[Boltzmann equation in r2SCAN+U, with K's mass set to 6.9] potassium chromite (KCrO2) (P6_3/mmc), temperature: 300, mass of: K, mass: 6.9 (remark: without scattering by spins): mean lattice thermal conductivity at 300 K by the Boltzmann equation in r2SCAN+U, with one element's mass changed = 30.12 W/(m K), lattice thermal conductivity in its best direction at 300 K by the Boltzmann equation in r2SCAN+U, with one element's mass changed = 40.15 W/(m K), lattice thermal conductivity in its worst direction at 300 K by the Boltzmann equation in r2SCAN+U, with one element's mass changed = 10.06 W/(m K), ratio of the best direction's lattice thermal conductivity to the worst's at 300 K by the Boltzmann equation in r2SCAN+U, with one element's mass changed = 3.99, mean lattice thermal conductivity with one isotope of each element at 300 K by the Boltzmann equation in r2SCAN+U, with one element's mass changed = 30.95 W/(m K), lattice thermal conductivity along a at 300 K by the Boltzmann equation in r2SCAN+U, with one element's mass changed = 40.15 W/(m K)
[Boltzmann equation in r2SCAN+U, with Mg's mass set to 58.7] MgNiP4O12 (C2/c), temperature: 300, mass of: Mg, mass: 58.7 (remark: without scattering by spins): mean lattice thermal conductivity at 300 K by the Boltzmann equation in r2SCAN+U, with one element's mass changed = 2.51 W/(m K), lattice thermal conductivity in its best direction at 300 K by the Boltzmann equation in r2SCAN+U, with one element's mass changed = 2.69 W/(m K), lattice thermal conductivity in its worst direction at 300 K by the Boltzmann equation in r2SCAN+U, with one element's mass changed = 2.29 W/(m K), ratio of the best direction's lattice thermal conductivity to the worst's at 300 K by the Boltzmann equation in r2SCAN+U, with one element's mass changed = 1.17, mean lattice thermal conductivity with one isotope of each element at 300 K by the Boltzmann equation in r2SCAN+U, with one element's mass changed = 2.53 W/(m K), lattice thermal conductivity along a at 300 K by the Boltzmann equation in r2SCAN+U, with one element's mass changed = 2.29 W/(m K)
[Boltzmann equation in r2SCAN+U, with O's mass set to 48] O12TeW3 (P1), temperature: 300, mass of: O, mass: 48.0: mean lattice thermal conductivity at 300 K by the Boltzmann equation in r2SCAN+U, with one element's mass changed = 6.17 W/(m K), lattice thermal conductivity in its best direction at 300 K by the Boltzmann equation in r2SCAN+U, with one element's mass changed = 6.98 W/(m K), lattice thermal conductivity in its worst direction at 300 K by the Boltzmann equation in r2SCAN+U, with one element's mass changed = 5.49 W/(m K), ratio of the best direction's lattice thermal conductivity to the worst's at 300 K by the Boltzmann equation in r2SCAN+U, with one element's mass changed = 1.27, mean lattice thermal conductivity with one isotope of each element at 300 K by the Boltzmann equation in r2SCAN+U, with one element's mass changed = 6.19 W/(m K), mean width of the phonons, as a share of their frequency, at 300 K by the Boltzmann equation in r2SCAN+U, with one element's mass changed = 1.54 %
[Boltzmann equation in r2SCAN+U, with Ba's mass set to 55.9] BaFe2O4 (Cmc21), temperature: 300, grain: 50, mass of: Ba, mass: 55.9 (remark: without scattering by spins): mean lattice thermal conductivity at 300 K by the Boltzmann equation in r2SCAN+U, with one element's mass changed = 2.50 W/(m K), lattice thermal conductivity in its best direction at 300 K by the Boltzmann equation in r2SCAN+U, with one element's mass changed = 2.79 W/(m K), lattice thermal conductivity in its worst direction at 300 K by the Boltzmann equation in r2SCAN+U, with one element's mass changed = 2.30 W/(m K), ratio of the best direction's lattice thermal conductivity to the worst's at 300 K by the Boltzmann equation in r2SCAN+U, with one element's mass changed = 1.21, mean lattice thermal conductivity with one isotope of each element at 300 K by the Boltzmann equation in r2SCAN+U, with one element's mass changed = 2.50 W/(m K), lattice thermal conductivity along a at 300 K by the Boltzmann equation in r2SCAN+U, with one element's mass changed = 2.30 W/(m K)
[Boltzmann equation in r2SCAN+U, with La's mass set to 32] La3FeO6 (Cmc21), temperature: 300, mass of: La, mass: 32.0 (remark: without scattering by spins): mean lattice thermal conductivity at 300 K by the Boltzmann equation in r2SCAN+U, with one element's mass changed = 3.94 W/(m K), lattice thermal conductivity in its best direction at 300 K by the Boltzmann equation in r2SCAN+U, with one element's mass changed = 4.60 W/(m K), lattice thermal conductivity in its worst direction at 300 K by the Boltzmann equation in r2SCAN+U, with one element's mass changed = 3.26 W/(m K), ratio of the best direction's lattice thermal conductivity to the worst's at 300 K by the Boltzmann equation in r2SCAN+U, with one element's mass changed = 1.41, mean lattice thermal conductivity with one isotope of each element at 300 K by the Boltzmann equation in r2SCAN+U, with one element's mass changed = 3.94 W/(m K), lattice thermal conductivity along a at 300 K by the Boltzmann equation in r2SCAN+U, with one element's mass changed = 3.95 W/(m K)
[Boltzmann equation in r2SCAN+U, with Sc's mass set to 88.9] YScV2O8 (I-4m2), temperature: 300, mass of: Sc, mass: 88.9: mean lattice thermal conductivity at 300 K by the Boltzmann equation in r2SCAN+U, with one element's mass changed = 2.51 W/(m K), lattice thermal conductivity in its best direction at 300 K by the Boltzmann equation in r2SCAN+U, with one element's mass changed = 2.70 W/(m K), lattice thermal conductivity in its worst direction at 300 K by the Boltzmann equation in r2SCAN+U, with one element's mass changed = 2.41 W/(m K), ratio of the best direction's lattice thermal conductivity to the worst's at 300 K by the Boltzmann equation in r2SCAN+U, with one element's mass changed = 1.12, mean lattice thermal conductivity with one isotope of each element at 300 K by the Boltzmann equation in r2SCAN+U, with one element's mass changed = 2.51 W/(m K), mean width of the phonons, as a share of their frequency, at 300 K by the Boltzmann equation in r2SCAN+U, with one element's mass changed = 4.90 %
[Boltzmann equation in r2SCAN+U, with Ag's mass set to 63.5] hexagonal delafossite silver ferrite, temperature: 300, mass of: Ag, mass: 63.5 (remark: without scattering by spins): mean lattice thermal conductivity at 300 K by the Boltzmann equation in r2SCAN+U, with one element's mass changed = 20.70 W/(m K), lattice thermal conductivity in its best direction at 300 K by the Boltzmann equation in r2SCAN+U, with one element's mass changed = 25.91 W/(m K), lattice thermal conductivity in its worst direction at 300 K by the Boltzmann equation in r2SCAN+U, with one element's mass changed = 18.10 W/(m K), ratio of the best direction's lattice thermal conductivity to the worst's at 300 K by the Boltzmann equation in r2SCAN+U, with one element's mass changed = 1.43, mean lattice thermal conductivity with one isotope of each element at 300 K by the Boltzmann equation in r2SCAN+U, with one element's mass changed = 20.88 W/(m K), lattice thermal conductivity along a at 300 K by the Boltzmann equation in r2SCAN+U, with one element's mass changed = 18.10 W/(m K)
[Boltzmann equation in r2SCAN+U, with V's mass set to 69.7] Ga4V2O9 (P-3c1), temperature: 300, mass of: V, mass: 69.7 (remark: without scattering by spins): mean lattice thermal conductivity at 300 K by the Boltzmann equation in r2SCAN+U, with one element's mass changed = 6.23 W/(m K), lattice thermal conductivity in its best direction at 300 K by the Boltzmann equation in r2SCAN+U, with one element's mass changed = 8.59 W/(m K), lattice thermal conductivity in its worst direction at 300 K by the Boltzmann equation in r2SCAN+U, with one element's mass changed = 5.04 W/(m K), ratio of the best direction's lattice thermal conductivity to the worst's at 300 K by the Boltzmann equation in r2SCAN+U, with one element's mass changed = 1.70, mean lattice thermal conductivity with one isotope of each element at 300 K by the Boltzmann equation in r2SCAN+U, with one element's mass changed = 6.30 W/(m K), lattice thermal conductivity along a at 300 K by the Boltzmann equation in r2SCAN+U, with one element's mass changed = 5.04 W/(m K)